DFT results

Calculations on V3BaO6 (space group Immm) with r2SCAN yield a formation energy of -2.60 eV/atom.
With r2SCAN, we obtain for TiHg7Ag16Si8O32 (space group P1) a net magnetic moment μ of 0.00 μB per atom.